Simulation summary

## rhombohedral BBaCO6Sc (R3c)
PBE results
net moment: 0.00 μB/atom